Calculations on O vacancy with added H near the amorphous Al2O3/amorphous InGaZn4O7 interface (at a depth of 1.0 Å in amorphous InGaZn4O7 from interface 1) with HSE06 hybrid DFT (remark: one site in one model; the glass itself may hold the carrier; the passivant doesn't stay bonded at the defect; includes a wider rearrangement of the stack; its depth differs with its charge; this method missed its lab check) yield a transition level above valence band of amorphous InGaZn4O7 (+3/+1) of 2.26 eV.